| Formula | Symmetry | Case | Method | High-frequency dielectric constant ε_∞ |
|---|---|---|---|---|
| ZrTe3O8 | Ia-3, #206 | - | HSE06+D3 | 4.22 |
| KVO3 | Pbcm, #57 | on the r2SCAN+rVV10 structure | r2SCAN | 3.22 |
| BaEr2ZnO5 | Pnma, #62 | - | HSEsol | 4.01 |
| Na2W2O7 | Cmce | - | PBEsol | 3.26 |